Calculated properties

chalcopyrite CdSnAs2 in I-42d by mTASK => median energy of the optical transitions 3.904 eV
Mg3Nb2O8 in C2/m, under uniaxial strain of -1% in the [100] direction by r²SCAN => lattice constant a 10.37 Å, lattice constant b 6.085 Å, lattice constant c 5.168 Å, density 4.223 g/cm³, mean distance to the nearest neighbour 1.905 Å, shortest distance from Mg to its first shell of neighbours 2.064 Å
TiHfN2 in R-3m, at 6 GPa by r²SCAN => density of states within about 0.2 eV of the Fermi level 0.378 states/eV per atom, mean Fermi velocity 6.653 10⁵ m/s
KAsSeTe in R3m by MN12-SX => calculated smallest direct gap 1.848 eV